Computed values

α-cristobalite SiO2(101) with 4.9 single silanols per nm², band of the bend of CH bonded to two C and Ru (mixed with the C-C stretch of CH bonded to two C and Ru; the 3rd highest in wavenumber of 6 such; 2 modes per cell) at the reacting site after the step O-H* + RuCpEt(CO)2 → O-Ru(C5H5)(CO)2* + C2H6, 1.6 nm² cell; r2SCAN+rVV10 (remark: such values missed their lab check in r2SCAN+rVV10; the product may have lower forms); ω$_{harm}$ (intensity-weighted mean) 1081 cm⁻¹